Computed values

Calculations on the initial uptake of MoCl5 after the inhibitor ethanol (100 Pa; a full layer wherever it stays) on clean Mo(110) vs. amorphous SiO₂ with 4.1 OH/nm² (precursor pressure of 10 Pa) with transition-state theory on rev-vdW-DF2//r2SCAN+rVV10 (no better than guessing on published processes) (remark: this method missed its lab check on sticking probabilities; first steps on ideal surfaces, not a film's selectivity; one patch of a glass that a learned potential made; the slab has a lower form; this approach missed its lab check on selectivity; uptake on Mo(110) is rough) yield a log10 of the relative uptake rate on Mo(110) versus SiO₂ at 250 °C of 2.0 and a log10 of the relative uptake rate on Mo(110) versus SiO₂ at 400 °C of 2.5.